According to PET-OMat-S (machine-learned potential), Zn substituting for Al in Ga3AlPAs3 (P1) (1 in 4) has a substitution energy E_sub of 0.78 eV.

At the DFT (r2SCAN) level, the (11-20) face of indium gallium phosphide In4GaP5 (R3m) (film thickness 6.1 Å) shows a surface energy per unit area of 0.76 J/m².

According to DFT-PBEsol, a substitutional H impurity at the N site (site 3 of 3) in hafnium zirconium nitride Hf4ZrN5 (C2/m) (substituted fraction x = 1/15) has a cell length a of 5.508 Å, a unit-cell parameter b of 3.178 Å, a c of 13.17 Å, an average of the 6 shortest interatomic distances from the doping site of 2.273 Å and a change in cell volume per atom of -0.061 %.

At the DFT-PBEsol level, C2KLaO6 (010) (Cm) (film thickness 7.8 Å) shows a calculated bandgap energy of 4.18 eV.

According to DFT-PBEsol, the (010) face of gudmundite (FeSSb) (film thickness 8.8 Å) (remark: doubtful) has a surface energy per unit area of 1.22 J/m².

According to PET-OMat-S (machine-learned potential), a neutral Cu-on-Sb antisite defect in copper manganese antimonide CuMnSb (I-4m2) (pure-element reservoirs, 24-atom supercell) (remark: doubtful) has a defect formation enthalpy ΔHf of 0.90 eV.

According to PBE+D3(BJ), a substitutional Bi impurity at the Se site (site 2 of 4) in Pt5S2Se8 (P-3m1) (substituted fraction x = 1/32) has a cell length a of 3.740 Å, a c of 24.06 Å, an average of the 3 shortest interatomic distances from the doping site of 2.725 Å and a change in cell volume per atom of 1.224 %.

According to DFT-PBEsol, a neutral Se-on-S antisite defect in MoSSe3Ta (P3m1) (24-atom host supercell) has a density of states N(E) averaged over approximately EF ± 0.4 eV of 0.359 states/eV per atom.

According to PET-OMat-S (machine-learned potential), the strontium aluminum nitride Sr3AlN3 (P63/m) has a volume per atom of 19.6 Å³/atom.

At the DFT (LDA) level, AsNb2P (P1) shows a calculated HOMO-LUMO gap of 0.000 eV.

At the DFT (r2SCAN) level, SrCaZr2Al8 (R3m) shows a density of states N(E) averaged over approximately EF ± 0.4 eV of 0.439 states/eV per atom.

At the non-SCC DFTB (tight binding) level, CSi2 (100) (Imm2) (film thickness 8.0 Å) shows a surface energy per unit area of 1.66 J/m².

According to DFT-PBE, rock-salt MgSe (Fm-3m) has a cell length a of 5.504 Å, a density ρ of 4.114 g/cm3, an average nearest-neighbor distance of 2.752 Å and a shortest interatomic contact of 2.752 Å. In the lab, MgSe (Fm-3m) shows a = 5.451 Å (NaCl type) and a density of 4.21 g/cm³ (rock salt).

At the DFT-PBEsol level, a substitutional Al impurity at the Sc site (site 1 of 2) in scandium indium nitride Sc3In2N5 (Immm) (substituted fraction x = 1/9) shows a calculated largest energy gap near the Fermi level of 1.051 eV and a calculated HOMO-LUMO gap of 1.051 eV.

At the DFT-PBE level, intermetallic Ca2PtZn (Amm2) shows a lowest q = 0 optical phonon frequency ν_opt (minus sign if imaginary) of 84.33 cm⁻¹.

According to DFT-PBEsol, a 2D sheet of Pt3SSe5 (remark: doubtful) has an ionization energy of 5.93 eV.